DFT results

compound  space group  case  method  result
TaPd  P4/nmm  Mo_Ta, 1 in 16  HISS  DOS near EF (about ±0.4 eV) 0.405 states/eV per atom
Ca3InO  Pm-3m  V_O×, 35-atom cell  HSE06  DOS near EF (about ±0.4 eV) 0.496 states/eV per atom
Nb7Ru6B8  P6/m  -  OFR2  DOS near EF (about ±0.4 eV) 0.395 states/eV per atom
A15 Mo3Ge  Pm-3n  Al_Ge, 25% Al  LDA  DOS near EF (about ±0.4 eV) 0.510 states/eV per atom
Y4O  Pm-3m  Hf_Y (12-fold site), 1 in 32  rev-vdW-DF2  DOS near EF (about ±0.4 eV) 1.170 states/eV per atom
YPdZnGe2  I-4m2  Si_Ge, 1 in 10  BEEF-vdW  DOS near EF (about ±0.4 eV) 0.246 states/eV per atom
Y5Pd4Ga  P4/mmm  V_Ga×, 40-atom cell  r2SCAN+rVV10  DOS near EF (about ±0.4 eV) 0.587 states/eV per atom
T′-phase La2CuO4  -  Co_Cu, 1 in 5  vdW-DF-C09  DOS near EF (about ±0.4 eV) 0.226 states/eV per atom; spin polarization ratio near the Fermi energy -52.62 %; total spin moment per cell 2.629 μB; maximum atom-resolved spin moment 1.862 μB
Zr2Ta2NbFe  C2/m  -  BEEF-vdW  DOS near EF (about ±0.4 eV) 0.920 states/eV per atom; energy of mixing ΔE_mix (reference states: Zr2Nb3Fe and Zr2Ta3Fe, both in space group R-3m) 0.453 meV per atom
Sr2Rh4BiSb3  C222  V_Sb× (5-fold site), 30-atom cell  MS-B86bl  DOS near EF (about ±0.4 eV) 0.591 states/eV per atom
IrO2  P42/mnm  -  BLYP  DOS near EF (about ±0.4 eV) 0.477 states/eV per atom
ZrNb2VN4  Pmm2  Ti_Nb (site 1 of 2), 1 in 8  HSE06  DOS near EF (about ±0.4 eV) 0.307 states/eV per atom
SrMgZnCuSi2  C2/m  -  r2SCAN  DOS near EF (about ±0.4 eV) 0.344 states/eV per atom; energy of mixing ΔE_mix (reference states: SrMgZn2Si2 and SrMgCu2Si2, both in space group P-3m1) 5.294 meV per atom
NaInGe  F-43m  V_Ge×, 24-atom cell  LDA  DOS near EF (about ±0.4 eV) 0.153 states/eV per atom
β′-Mg9Si5  -  -  AM05  DOS near EF (about ±0.4 eV) 0.131 states/eV per atom
WSiC2  R3m  Ge_C (site 3 of 8), 12.5% Ge  optB88-vdW  DOS near EF (about ±0.4 eV) 0.448 states/eV per atom